Calculated properties

MgZnSe2 (space group R3m) / PBE / bulk modulus B0: 50 GPa